Calculations on a neutral carbon monovacancy (site 3 of 6) in C3Si2 (Cm) (50 atoms per supercell) with DFT (r2SCAN) (remark: doubtful: the result may have an error that comes from the set-up or the analysis) yield an average outward breathing displacement of the defect's nearest neighbours of 0.325 Å. With r²SCAN+D3(BJ), we obtain for a freestanding sheet of S2Se6Sn3Ti (Cm) (layer number N = 1) an E_vac − E_VBM of 6.2 eV. With r²SCAN+rVV10, we obtain for a neutral molybdenum self-interstitial in MoReS8V2 (Pmm2) (24 atoms per supercell) an average DOS within approximately ±0.4 eV of the Fermi level of 0.256 states/eV per atom, a spin polarisation in the vicinity of the Fermi level of 26.06 %, a total spin magnetic moment of the cell of 4.016 μB and a largest on-site spin moment of 2.118 μB. With hybrid DFT (HSE06), we obtain for the (11-20) facet of CaPb2Te3 (P-3m1) (slab thickness = 11.3 Å) an E_vac − E_VBM of 4.8 eV. With vdW-DF, we obtain for a platinum dopant on a magnesium site (6-fold site) in tetragonal Mg2O4Ti (sublattice concentration 1/8) a computed widest DOS gap near the Fermi level EF of 1.118 eV and a computed ε(lowest unoccupied) − ε(highest occupied) of 1.118 eV. Calculations on CoRu3Si4Zr4 (P-1) with BEEF-vdW (remark: doubtful: it includes the strain energy of another functional's geometry) yield an enthalpy of formation of -0.8 eV atom⁻¹. Calculations on CoNiSb2Zr2 (I-42d) with hybrid DFT (HSE06) (remark: doubtful: it includes the strain energy of another functional's geometry) yield an enthalpy of formation of -0.7 eV atom⁻¹. With WC, we obtain for Al4As6In4NP (I-42m) a CBM effective mass of 0.04 m_e. With hybrid DFT (HSE06), we obtain for a neutral Rh-on-V antisite (site 1 of 2) in TaV5Rh2 (P-4m2) (32-atom cell) an average DOS within approximately ±0.4 eV of the Fermi level of 0.572 states/eV per atom. Calculations on the (10-10) surface of NiCu5 (P-3m1) (8.7 Å film) with HISS yield an average DOS within approximately ±0.2 eV of the Fermi level of 0.218 states/eV per atom, a spin polarisation in the vicinity of the Fermi level of -2.86 % and a largest on-site spin moment of 0.976 μB. Calculations on a cadmium dopant on a gallium site (site 2 of 7) in AlAs4Ga7P4 (R3m) (14.3% Cd-doped) with DFT-PBEsol (remark: doubtful: the k-mesh, or the interpolation on it, may be too coarse) yield a total spin magnetic moment of the cell of 0.130 μB and a largest on-site spin moment of 0.061 μB. Calculations on the (0 1 0) facet of laurionite-type HIOSr (slab thickness = 4.2 Å) with PBEsol+D3(BJ) (remark: doubtful: it includes the strain energy of another functional's geometry) yield a surface energy γ of 0.5 J/m². With PBEsol+DMFT, we obtain for Al2B2Ni (P4/mbm) a largest paramagnetic-state d-shell local moment at long times of 0.049 μB, a largest instantaneous d-shell magnetic moment of 1.018 μB and a m*/m_band of 1.076. With DFT-PBEsol, we obtain for Hg substituting for Ga in Ti3Pt2Ga (P4/mmm) (1 in 4) an average DOS within approximately ±0.4 eV of the Fermi level of 0.956 states/eV per atom. With DFT-PBEsol, we obtain for a scandium dopant on a barium site (6-fold site) in Ba3O8P2 (R-3m) (16.7% Sc-doped) (remark: doubtful: the cells may differ in a second way, such as a distortion that only some of them made, so their differences needn't come from the stated change) a computed widest DOS gap near the Fermi level EF of 4.586 eV and a computed ε(lowest unoccupied) − ε(highest occupied) of 0.588 eV. With HSE12s, we obtain for the (0 0 1) facet of AlSe2Y3 (Immm) (slab thickness = 12.7 Å) a computed band gap Eg of 0.0 eV. With DFT (r2SCAN), we obtain for a neutral sulfur monovacancy (5-fold site) in CuKS3Th (Cmcm) (36-atom cell, chemical potentials of the pure elements) an E_f of 4.4 eV. Calculations on TlAt (Fm-3m) with hybrid DFT (HSE06) yield a computed lowest direct band-gap energy E_dir of 2.286 eV. With optB86b-vdW, we obtain for the (1 1 0) facet of CuMo (P4/mmm) (slab thickness = 7.2 Å) an average DOS within approximately ±0.2 eV of the Fermi level of 0.864 states/eV per atom. With DFT-PBEsol, we obtain for a neutral copper monovacancy in Al3Cu2NiScY2 (Amm2) (36 atoms per supercell) an average DOS within approximately ±0.4 eV of the Fermi level of 0.737 states/eV per atom. With DFT (r2SCAN), we obtain for the (10-10) facet of PdPt2Zn3Zr3 (P-62m) (slab thickness = 12.4 Å) an average DOS within approximately ±0.2 eV of the Fermi level of 0.652 states/eV per atom. Calculations on AlCu2Sc4Zn (R-3m) with DFT-PBEsol yield an enthalpy of formation of -0.3 eV atom⁻¹. With hybrid DFT (HSE06), we obtain for the (100) surface of AgCd2AlO4 (I-42m) (5.1 Å film) a mean nearest-neighbour (NN) spacing of 1.903 Å, a geometric slab thickness excluding atomic radii of 3.982 Å and a shortest interatomic distance of 1.739 Å. Calculations on an iodine dopant on a tellurium site in HfSTe (P-3m1) (sublattice concentration 1/8) with r²SCAN+D3(BJ) yield an a of 3.773 Å, a c lattice constant of 12.77 Å, a ⟨d⟩ from the doped site to its 3 NNs of 2.921 Å and a volumetric strain based on volume per atom of 0.188 %.